Computed values

F/α-cristobalite SiO2(101) at a coverage of 4.9 nm⁻², etch step (*O)2SiF2 + HF(g) + NH3(g) → (*O)SiF3 + *OH + NH3(g) (HF breaking the Si-O back bond, with NH3 as the proton's relay; once the site has reacted with 1 HF), 1.63 nm² slab model; r2SCAN+rVV10 (remark: not checked against measurements); combined adsorption energy E_ads of both molecules in the pre-reaction complex (negative if favourable): -1.10 eV; ΔE (separated reactants → separated products): -0.40 eV; energy of the separated products relative to the separated reactants for the best site found: -0.52 eV; energy change on forming the adsorbed products from the separated reactants: -1.30 eV; desorption energy of the gas-phase product: 0.90 eV
beta-Si3N4 (0001) surface bearing 6.0 NH2 and 6.0 NH per nm², etch step (*N)2SiF2 + HF(g) + H2O(g) → (*N)SiF3 + *NH + H2O(g) (HF breaking the Si-N back bond, with H2O as the proton's relay; once the site has reacted with 1 HF; the site also has a dative bond to *NH2), A = 1.50 nm² per surface cell; ωB97M-V//r2SCAN+rVV10 (remark: not checked against measurements; a proton is already shared or passed in the adsorbed state); combined adsorption energy of the two reactant molecules before reaction (negative = exothermic): -1.23 eV